First-principles data

| crystal | case | theory | remark | result |
|---|---|---|---|---|
| amorphous SiO2 with 4.1 OH per nm² | reaction Co(CO)3(NO) → Co(CO)2(NO)* + CO, 1.45 nm² cell, gas at 10 Pa | transition-state theory on HSE06-D3(BJ)//r2SCAN+rVV10 | r2SCAN+rVV10 missed its lab check on sticking probabilities; its electronic state is in doubt; one patch of a glass that a learned potential made; the slab has a lower form | log₁₀ of the net reaction rate per surface site (s⁻¹) at 150 °C, side reactions ignored -7.2; log₁₀ of the net reaction rate per surface site (s⁻¹) at 250 °C, side reactions ignored -5.7; log₁₀ of the net reaction rate per surface site (s⁻¹) at 350 °C, side reactions ignored -4.7; log₁₀ of the net reaction rate per surface site (s⁻¹) at 450 °C, side reactions ignored -3.9 |
| bare TiN(100) | reaction Cu(dmap)2 → Cu(dmap)* + dmap* (Cu(dmap)2 = bis(1-dimethylamino-2-propoxo)copper) at a full inhibitor layer of aniline (bound by aniline → C6H6N* + ½ H2; 4.5 per nm²), 1.78 nm² cell, gas at 10 Pa | transition-state theory on rev-vdW-DF2//r2SCAN+rVV10 | not checked against measurements; a surface atom is drawn up, over an unknown barrier; from a constrained structure, not a true saddle; its electronic state is in doubt; the final products' energy is unknown; with estimated vibrations | log₁₀ of the net reaction rate per surface site (s⁻¹) at 150 °C, side reactions ignored -53.9; log₁₀ of the net reaction rate per surface site (s⁻¹) at 250 °C, side reactions ignored -44.2; log₁₀ of the net reaction rate per surface site (s⁻¹) at 350 °C, side reactions ignored -37.6 |
| clean W(110) | reaction [C2H3O2]* + Hf(MeCp)2Me2 → Me* + [C2H3O2]Hf(MeCp)2Me* (Hf(MeCp)2Me2 = dimethylbis(methylcyclopentadienyl)hafnium) at a full inhibitor layer of acetic acid (bound by AcOH → C2H3O2* + ½ H2; 7.4 per nm²), 1.48 nm² surface unit cell, gas-phase pressure of 10 Pa | transition-state theory on optB88-vdW//r2SCAN+rVV10 | not checked against measurements; from a constrained structure, not a true saddle; its electronic state is in doubt; the final products' energy is unknown; with estimated vibrations | log₁₀ of the net reaction rate per surface site (s⁻¹) at 150 °C, side reactions ignored -77.7; log₁₀ of the net reaction rate per surface site (s⁻¹) at 250 °C, side reactions ignored -63.5; log₁₀ of the net reaction rate per surface site (s⁻¹) at 350 °C, side reactions ignored -53.8 |
| amorphous Ta2O5 with 4.7 OH per nm², carrying the product of O-H* + RuCp2 → O-Ru(C5H5)* + CpH | reaction Ru(C5H5)* + H2 → RuH(C5H5)* + H* (with that H on an atom that held the fragment), 1.27 nm² cell, gas at 10 Pa | transition-state theory on HSE06-D3(BJ)//r2SCAN+rVV10 | not checked against measurements; a bond of the adsorbed molecule is much longer than in the gas; one patch of a glass that a learned potential made; the adsorbed and transition states count from slightly different forms of the surface; the product can fall back, so it assumes a further step that takes 1 s; the slab has a lower form | log₁₀ of the net reaction rate per surface site (s⁻¹) at 150 °C, side reactions ignored -11.0; log₁₀ of the net reaction rate per surface site (s⁻¹) at 250 °C, side reactions ignored -10.9; log₁₀ of the net reaction rate per surface site (s⁻¹) at 350 °C, side reactions ignored -10.8; log₁₀ of the net reaction rate per surface site (s⁻¹) at 450 °C, side reactions ignored -10.8 |
| bare Cu(111) | reaction Co(iPr-amd)2 → C16H33CoN4* + H* (by C-H scission; Co(iPr-amd)2 = bis(N,N'-diisopropylacetamidinato)cobalt), 1.48 nm² cell, gas at 10 Pa | transition-state theory on r2SCAN+rVV10 | this method missed its lab check on sticking probabilities; a lower, reacted state exists; assumes that the H is carried off; the adsorbed molecule has a nearly broken bond | log₁₀ of the net reaction rate per surface site (s⁻¹) at 150 °C, side reactions ignored 3.9; log₁₀ of the net reaction rate per surface site (s⁻¹) at 250 °C, side reactions ignored 4.1; log₁₀ of the net reaction rate per surface site (s⁻¹) at 350 °C, side reactions ignored 3.9; log₁₀ of the net reaction rate per surface site (s⁻¹) at 450 °C, side reactions ignored 3.1 |
| Si(100)-(2×1), with one NH2 and one H on each dimer, and every NH2 on the same side of the row | reaction N-H* + HfCp(NMe2)3 → N-Hf(NMe2)3* + CpH (HfCp(NMe2)3 = (cyclopentadienyl)tris(dimethylamido)hafnium), 1.18 nm² cell, gas at 10 Pa | transition-state theory on HSE06-D3(BJ)//r2SCAN+rVV10 | r2SCAN+rVV10 missed its lab check on sticking probabilities; a higher saddle may lie on the way; crowded by its periodic images; with estimated vibrations | log₁₀ of the net reaction rate per surface site (s⁻¹) at 150 °C, side reactions ignored -14.3; log₁₀ of the net reaction rate per surface site (s⁻¹) at 250 °C, side reactions ignored -12.5; log₁₀ of the net reaction rate per surface site (s⁻¹) at 350 °C, side reactions ignored -11.3; log₁₀ of the net reaction rate per surface site (s⁻¹) at 450 °C, side reactions ignored -10.4 |
| β-Si3N4(0001) with Si-H and NH surface densities of 6.0 and 6.0 nm⁻² | reaction Ru(tmm)(CO)3 → Ru(tmm)(CO)2* + CO (Ru(tmm)(CO)3 = tricarbonyl(trimethylenemethane)ruthenium), 1.50 nm² surface unit cell, gas-phase pressure of 10 Pa | transition-state theory on ωB97M-V//r2SCAN+rVV10 | r2SCAN+rVV10 missed its lab check on sticking probabilities; from a constrained structure, not a true saddle; with estimated vibrations | log₁₀ of the net reaction rate per surface site (s⁻¹) at 150 °C, side reactions ignored -11.6; log₁₀ of the net reaction rate per surface site (s⁻¹) at 250 °C, side reactions ignored -9.7; log₁₀ of the net reaction rate per surface site (s⁻¹) at 350 °C, side reactions ignored -8.4; log₁₀ of the net reaction rate per surface site (s⁻¹) at 450 °C, side reactions ignored -7.4 |
| amorphous RuO2 film on Ru(0001) bearing 3.8 OH/nm² (model of the native oxide on Ru) | reaction AlMe2(OiPr) → AlMe(OiPr)* + Me* (AlMe2(OiPr) = isopropoxodimethylaluminium), 1.57 nm² surface unit cell, gas-phase pressure of 10 Pa | transition-state theory on rev-vdW-DF2//r2SCAN+rVV10 | this method missed its lab check on sticking probabilities; a higher saddle may lie on the way; a lower, reacted state exists; a structure isn't fully relaxed; its electronic state is in doubt; one patch of a glass that a learned potential made; the adsorbed molecule has a nearly broken bond; the product can fall back, so it assumes a further step that takes 1 s; the reference surface relaxed to a lower form | log₁₀ of the net reaction rate per surface site (s⁻¹) at 150 °C, side reactions ignored 4.3; log₁₀ of the net reaction rate per surface site (s⁻¹) at 250 °C, side reactions ignored 3.8; log₁₀ of the net reaction rate per surface site (s⁻¹) at 350 °C, side reactions ignored 3.3; log₁₀ of the net reaction rate per surface site (s⁻¹) at 450 °C, side reactions ignored 2.9 |
| clean Ru(0001) | reaction [C4H9S]* + TiI4 → I* + [C4H9S]TiI3 at a full inhibitor layer of butanethiol (bound by BuSH → C4H9S* + ½ H2; 5.7 per nm²), 1.57 nm² surface unit cell, gas-phase pressure of 10 Pa | transition-state theory on r2SCAN+rVV10 | not checked against measurements; a higher saddle may lie on the way; an inhibitor lifts off the surface, over an unknown barrier; from a constrained structure, not a true saddle; includes a rearrangement of the surface; the top may be a constrained point on the way into the layer; with estimated vibrations | log₁₀ of the net reaction rate per surface site (s⁻¹) at 250 °C, side reactions ignored -18.6; log₁₀ of the net reaction rate per surface site (s⁻¹) at 400 °C, side reactions ignored -14.7; log₁₀ of the net reaction rate per surface site (s⁻¹) at 550 °C, side reactions ignored -12.3 |
| model native oxide of W: a-WO3, 4.1 OH nm⁻² | reaction O-H* + MoO2Cl2 → O-MoO2Cl* + HCl at a full inhibitor layer of trimethoxy(propyl)silane (bound by Si(nPr)(OMe)3 + H* → SiC5H13O2* + CH4O; 2.0 per nm²), 1.46 nm² surface unit cell, gas-phase pressure of 10 Pa | transition-state theory on r2SCAN+rVV10 | not checked against measurements; a product has no bond to the surface, and might desorb; a surface atom is drawn up, over an unknown barrier; from a constrained structure, not a true saddle; one patch of a glass that a learned potential made; the separated products may be too high; with estimated vibrations | log₁₀ of the net reaction rate per surface site (s⁻¹) at 250 °C, side reactions ignored -4.9; log₁₀ of the net reaction rate per surface site (s⁻¹) at 400 °C, side reactions ignored -4.0; log₁₀ of the net reaction rate per surface site (s⁻¹) at 550 °C, side reactions ignored -3.4 |
| amorphous Al2O3 with 7.2×10¹⁴ OH/cm² | reaction MoCl5 → MoCl4* + Cl* at a full inhibitor layer of FC6H4NH2 (bound by FC6H4NH2 + OH* → C6H5NF* + H2O; 3.6 per nm²), less one molecule per cell,, 1.11 nm² surface unit cell, gas-phase pressure of 10 Pa | transition-state theory on HSE06-D3(BJ)//r2SCAN+rVV10 | not checked against measurements; an unconfirmed saddle; in the adsorbed product the ligand only bridges to the surface; its electronic state is in doubt; one patch of a glass that a learned potential made; the product can fall back, so it assumes a further step that takes 1 s; the slab has a lower form; with estimated vibrations | log₁₀ of the net reaction rate per surface site (s⁻¹) at 250 °C, side reactions ignored 1.5; log₁₀ of the net reaction rate per surface site (s⁻¹) at 400 °C, side reactions ignored -1.0; log₁₀ of the net reaction rate per surface site (s⁻¹) at 550 °C, side reactions ignored -3.3 |
| Mo(110), with half a layer of O in threefold hollows (2×1) | reaction [C4H9S]* + HfCl4 → Cl* + [C4H9S]HfCl3 at a full inhibitor layer of butanethiol (bound by BuSH → C4H9S* + ½ H2; 5.0 per nm²), 1.82 nm² cell, gas at 10 Pa | transition-state theory on r2SCAN+rVV10 | not checked against measurements; from a constrained structure, not a true saddle; the products lie above the transition state; the top may be a constrained point on the way into the layer; with estimated vibrations | log₁₀ of the net reaction rate per surface site (s⁻¹) at 150 °C, side reactions ignored -9.9; log₁₀ of the net reaction rate per surface site (s⁻¹) at 250 °C, side reactions ignored -8.0; log₁₀ of the net reaction rate per surface site (s⁻¹) at 350 °C, side reactions ignored -6.7 |